Computed values

O-doped 2H-MoTe₂ (P63/mmc) with 2.08% of Te sites substituted (5.4×10²⁰ cm⁻³), layered crystal in bulk form, neutral dopant superlattice, r2SCAN+rVV10 cell parameters of the undoped host, SOC excluded / TASK on r2SCAN+rVV10 geometries (remark: not checked against measurements) / number of free carriers per dopant in the host's bands 0.00
clean c-TaN(100) with a distorted structure, C atom (bonded to F and 2 C, and to Ta of the surface) of intact adsorbed hexafluorobutadiene, adsorption density 0.65 nm⁻² / RPBE ΔSCF on r2SCAN+rVV10 geometries (remark: its lab check passed, but had no case like this; the thin slab distorts; the surface is metastable, as it has a lower form; the slab is probably too thin, so it may be 0.4 eV off; at best metastable, as a reacted form is lower) / core-level C 1s binding energy (from the Fermi level, calibrated to one measured line) 286.75 eV
gas-phase oxidative addition Rh(MeCp) + CH4 → RhH(MeCp)(CH3) / PW6B95-D3(BJ)//ωB97X-D3(BJ) (remark: the same calculation in ωB97M-V missed its lab check on activation energies; DFT didn't confirm the whole path) / transition-state enthalpy at 298 K (relative to the separated reactants, triplet path, step 2 of 2) 27.9 kJ/mol
polar orthorhombic (Pca21) HfO2 with Gd on 6.25% of the cation sites and compensating vacancies on 1.56% of the O sites, clamped to the polar phase's (111) plane at +1% biaxial strain, in its own lowest orientation, one quasi-random Hf30Gd2O63 cell / LDA (remark: not checked against measurements) / energy relative to the polar Pca21 film 0.0 meV per formula unit
YAG (Al₅O₁₂Y₃) (Ia3̄d), Cr-on-Y substitution / DD-RSH-CAM (remark: the carriers may be the host's own; a charge may not be stable; this method missed its lab check) / highest stable charge 3 e
wurtzite GaN (P63mc), As on N's site next to Cd on Ga's site, charge 0, spin 1/2, about Cs symmetry, nucleus: N with 4 Ga at 1.94 to 1.96 Å, 3.2 Å from the atom with the most spin, mean of 2 alike / HSE06 / isotropic ¹⁴N hyperfine coupling a 8.02 MHz / axial ¹⁴N hyperfine coupling b (A∥ = a + 2b) 2.37 MHz / quadrupole coupling eQVzz/h of ¹⁴N 0.47 MHz / field-gradient asymmetry η 0.83 / net spin on the atom (in its Voronoi cell) 0.047 electrons / net s spin on the atom (in its PAW sphere) 0.003 electrons
individual antimony adatom on the surface of monolayer 1T-PtS₂ / transition-state theory on r2SCAN+rVV10 (remark: this method missed its lab check on barriers; a lower route may have been missed; assumes that the spin changes freely along the path; functionals disagree on its spin; the prefactor is assumed, and may be tenfold off) / rate per path of hopping in the easiest direction (25 °C) 3.8e+10 s⁻¹ / rate per path of hopping in the easiest direction (100 °C) 1.3e+11 s⁻¹
SiH₂I adsorbed on I-precovered (5.2 nm⁻²) Si-terminated NbSi₂(101̄2), periodic surface cell of 1.53 square nanometres / RPBE//rev-vdW-DF2 (remark: the same calculation in rev-vdW-DF2 missed its lab check on clean surfaces; the surface itself rearranges; an adsorbed state may be short-lived; a bond is so stretched that an adsorbate may be little more than its pieces; the clean surface was searched harder than the layer) / change in adsorption energy from the clean surface (positive if weaker) 0.63 eV
non-crystalline In–Ga–Zn oxide with [In]:[Ga]:[Zn] = 3:2:1, O atom (bonded to 2 In and 2 Ga at 1.94 to 2.29 Å), defect-free, melt-quenched sample 7 / r2SCAN with semicore states (remark: such values missed their lab check; a learned potential made the glass) / quadrupole coupling C_Q of ¹⁷O -2.89 MHz
argutite (GeO₂), As-on-Ge substitution complexed with a N-on-O substitution, charge +1, spin 1/2, about Cs symmetry, nucleus: O with 3 Ge at 1.87 to 1.92 Å, 2.68 Å from the atom with the most spin, mean of 2 alike / HSE06 / isotropic ¹⁷O hyperfine coupling a -1.58 MHz / axial ¹⁷O hyperfine coupling b (A∥ = a + 2b) -2.51 MHz / quadrupole coupling eQVzz/h of ¹⁷O 7.77 MHz / field-gradient asymmetry η 0.09 / net spin on the atom (in its Voronoi cell) 0.011 electrons / net p spin on the atom (in its PAW sphere) 0.010 electrons
RuSi (Pm3̄m), vacancy-assisted Ag migration, substitutional on the Si site, paired with V_Si / PBEsol on r2SCAN geometries (remark: not checked against measurements; activation energies built on it missed their lab check) / migration barrier (in all three dimensions) 2.45 eV / top of the highest hop in which the guest moves (above the lowest guest-vacancy pair) 2.45 eV
a 5-atom Mg cluster on bare RuO2(110), unreacted with the surface / PBEsol (remark: the same calculation in r2SCAN+rVV10 missed its lab check; a larger cell may hold a lower, longer shape; rests on an intact structure that is metastable against reacting with the surface; the program warned about an electronic state; the slab's magnetism may be an artefact) / energy of the heaped or upright form less the flat-lying form 1.55 eV
loss of one H atom from adsorbed CH₃CH₂OH to the Ir(111) surface, leaving CH₂CH₂OH* and H*, at a PF₃ precoverage of 2.9 per nm², periodic surface cell of 1.03 square nanometres / rev-vdW-DF2 / C-H distance in the transition state (breaking bond) 1.47 Å / magnitude of the transition state's imaginary frequency (rigid slab) 797 cm-1 / net Bader charge on the adsorbate in the transition state 0.15 e / zero-point correction to the forward barrier -0.14 eV
alpha-quartz O₂Si (P3₂21), C-on-O substitution complexed with an interstitial Li atom, overall spin moment 0 μB when the defect charge is +3, 1 μB when it is +2 / r2SCAN (remark: the same atoms are lower as another defect; one charge is never the lowest (negative U); the pair isn't bound at some charges; an unsure charge correction) / mass-weighted displacement ΔQ between the charge states (+3/+2) 1.76 amu^½ Å / largest displacement of an atom between the charge states (+3/+2) 0.19 Å
amorphous InGaO_x (In/Ga = 1/5), O atom (bonded to 1 In and 2 Ga; 2.96 Å from the defect) at an O vacancy (charge +2; the missing O was bonded to 3 Ga; nearest metals Ga at 2.1 Å, Ga at 2.4 Å, Ga at 3.0 Å, Ga at 3.1 Å and Ga at 3.6 Å) / r2SCAN (remark: such values missed their lab check; a learned potential made the glass; includes a lasting rearrangement of the glass; the sign means little, as η is near 1) / quadrupole coupling C_Q of ¹⁷O -5.42 MHz / field-gradient asymmetry η 0.97
beta-Ga₂O₃ (C2/m), Cl-on-O substitution complexed with a Zn-on-Ga substitution, charge +1, spin 1/2, on the Ga site with 4 O at a mean 1.84 Å and the O site with 3 Ga at a mean 1.91 Å, about C1 symmetry, nucleus: Ga with 4 O at 1.82 to 1.88 Å, 3.12 Å from the atom with the most spin / HSE06 (remark: the isotropic part lacks core polarization) / principal ⁶⁹Ga hyperfine value (smallest in size) -31.0 MHz / principal ⁶⁹Ga hyperfine value (middle in size) -32.7 MHz / principal ⁶⁹Ga hyperfine value (largest in size) -33.6 MHz